First-principles data

Crystal, Space group, Theory, Formation energy per atom [eV atom⁻¹]
Ge2Se3, "R-3m, #166", r²SCAN, -0.18